Calculations on Cu2TeF6 (R-3) with DFT-LDA yield a ΔHf of -1.63 eV/atom.

Calculations on SrNiGa3 (I4mm) with SevenNet-l3i5 (machine-learned potential) yield a ΔHf of -0.47 eV/atom.

With hybrid DFT (HSE06), we obtain for AuYOS (R3̄m) a ΔHf of -1.92 eV/atom.

With rSCAN, we obtain for IrNbGe (P6̄m2) a ΔHf of -0.59 eV/atom.

Calculations on GaSc₂YN (P4/mmm) with r2SCAN+rVV10 yield a ΔHf of -1.27 eV/atom.

Calculations on Sc5CuS8 (F-43m) with r2SCAN+SOC yield a ΔHf of -1.99 eV/atom.

Calculations on Cd3Be3S5Te (P3m1) with BEEF-vdW yield a ΔHf of -0.62 eV/atom.

With TPSS, we obtain for CuSn (P6/mmm) a ΔHf of 0.04 eV/atom.

Calculations on Pt₃Nb (P6₃/mmc) with DFT-LDA (remark: doubtful: it includes the strain energy of another functional's geometry) yield a ΔHf of -0.66 eV/atom.

With DFT-LDA, we obtain for Cu₂Mo (Fd3̄m) a ΔHf of 0.19 eV/atom.

With optB86b-vdW, we obtain for PdTi₃ (Pm3̄n) a ΔHf of -0.36 eV/atom.

Calculations on La₂Cu₂GeAl (P6̄m2) with vdW-DF (remark: doubtful: it includes the strain energy of another functional's geometry) yield a ΔHf of -0.47 eV/atom.

Calculations on BaCaN12 (Pm) with r2SCAN+SOC yield a ΔHf of -0.18 eV/atom.

With hybrid DFT (HSE06), we obtain for SrO₄ (strontium superoxide) (C2/c) a ΔHf of -0.81 eV/atom.

With PET-OMAD-S (machine-learned potential), we obtain for Sn₃Ge₃SeS₃Te₂ (Cm) a ΔHf of -0.28 eV/atom.

With MACE-MPA-0 (machine-learned potential), we obtain for AuIr₄Lu (F4̄3m) a ΔHf of -0.26 eV/atom.